compound & space group & case & theory & strain energy [meV atom⁻¹] & applied uniaxial stress (σ > 0 for tension) [GPa] \\
\hline
monoclinic hafnium trisulfide & P2$_{1}$/m & +1% uniaxial strain along [010] & rev-vdW-DF2 & 0.858 & 1.439 \\